Crystal; Space group; Case; Theory; Remark; Result
Ba5Pt2Ga2O5; P4/nmm; -; r2SCAN meta-GGA; -; compression modulus 89 GPa
CrSi2-type WAl2; P6222; no spin; r2SCAN meta-GGA; -; "crystal density 8.67 g cm⁻³; energy of cohesion 5.07 eV atom⁻¹; Fermi-level density of states 0.726 per eV per atom"
Li29Zn2O(CN2)15(NH2); Cm; -; r2SCAN meta-GGA; -; "shear modulus μ 16 GPa; Young modulus 42 GPa"
BiReO5; P-1; scheme: MBD-FI, parts: layers; HSE06+TS (on r2SCAN+rVV10's structures); -; E_exf (HSE06+TS) 19.6 meV/Å²
(511)-oriented PtIn32Sb31 surface; Cm; -; r2SCAN meta-GGA; -; H adsorption energy (r2SCAN) -0.60 eV
Ti8O15; C2/m; -; r2SCAN meta-GGA; -; magnetic moment 0.00 Bohr magnetons per atom
Mg12TeS11; P21/m; -; r2SCAN meta-GGA; -; "crystal density 2.91 g cm⁻³; decomposition energy (negative if stable) 35 meV per atom; energy of cohesion 3.90 eV atom⁻¹"
(11-20)-oriented In2Bi surface; P63/mmc; -; RPBE; relaxed again to a volume 10% larger than its try's; "DFT (RPBE) adsorption energy for O* 0.77 eV; adsorption energy of CO calculated with the RPBE functional -0.01 eV; ΔE(*O) − ΔE(*CO) (GGA-RPBE) 0.78 eV"